First-principles data

With LDA, we obtain for HfPtTe4 in P1 a DOS within ~0.4 eV of EF of 0.287 states/eV per atom.
With r²SCAN+SOC, we obtain for tetragonal Ba4Mg3Cu in #123 a formation enthalpy of 0.01 eV atom⁻¹.
Calculations on Zn6Sn in R-3m (on the lattice of Ag6Sn) with MS0 yield a DOS within ~0.2 eV of EF of 0.363 states/eV per atom.
With r²SCAN+rVV10, we obtain for orthorhombic SrPdNiAl5 in #44 a DOS within ~0.2 eV of EF of 0.309 states/eV per atom.
With PBEsol, we obtain for monoclinic Ag2ZnSiSTe3 in #8 a formation enthalpy of -0.18 eV atom⁻¹.
Calculations on cubic MnFe2Al in #216 with LDA (remark: not the ground state; doubtful: the run may have ended in a false, metastable or unconverged electronic or spin state) yield a formation enthalpy of -0.15 eV atom⁻¹.
Calculations on cubic MoMnFeGa in #216 with r2SCAN yield a DOS within ~0.2 eV of EF of 0.198 states/eV per atom, a ⟨vF⟩ of 2.928 10⁵ m/s, a Hill-averaged shear modulus GH of 126.3 GPa, a Hill Young's modulus EH of 324.8 GPa, a stiffness matrix element C11 of 400.0 GPa and a stiffness matrix element C12 of 179.3 GPa.
With PBEsol, we obtain for Zn2Si2As3Sb in C2 a hole conductivity effective mass (directional harmonic mean) of 0.119 m_0, a Hill-averaged shear modulus GH of 40.30 GPa, a Hill Young's modulus EH of 101.4 GPa, a Poisson's ratio from the Hill-averaged bulk and shear moduli of 0.258 and a longitudinal wave velocity of the polycrystalline aggregate of 5.035 km/s.
With LDA, we obtain for trigonal Mg3SeTe2 in #164 a formation enthalpy of -1.01 eV atom⁻¹.
Calculations on BeSnPAs in Cc with vdW-DF2 yield a cell volume per atom of 22.9 Å^3/atom.
Calculations on IrMgIn3 in Pm-3m with PBEsol yield a lowest zone-centre optic mode frequency (negative when imaginary) of 45.58 cm⁻¹.
With PBEsol, we obtain for tetragonal Mg4Sc5Ni in #123 a calculated electronic band gap of 0.00 eV.